Calculated properties

Task: estimate the DFT-HSE06 result for vanadium incorporated on the W sublattice (site 3 of 3) in tetragonal W₅Mo (space group P4/mmm) (1/20 substitution) (remark: doubtful: it includes the strain energy of another functional's geometry).
Answer: substitution energy E_sub -0.5 eV